1. B3 beryllium telluride: r²SCAN+rVV10 shear modulus 43 GPa, Young's modulus 104 GPa